[LAK on r²SCAN geometries] amorphous InGaZnO4 (cooled at 270 K/ps), Zn atom (bonded to 4 O; 3.15 Å from the defect) (the higher in coupling of 2 such) at interstitial H (charge +1; as a hydroxyl; nearest metals Ga at 2.4 Å, Zn at 2.4 Å, Zn at 2.6 Å, Zn at 2.9 Å and Zn at 3.2 Å) (remark: such values missed their lab check; a learned potential made the glass): C_Q (e²qQ/h) of ⁶⁷Zn = 18.3 MHz